Simulation summary

Crystal & Symmetry & Method & Highest Γ-point phonon frequency including LO-TO splitting [cm^-1] & Long-wavelength LO phonon frequency ω$_{LO}$ [cm^-1] \\
\hline
lithium iodide (LiI) & Fm-3m & r2SCAN & 277 & 277 \\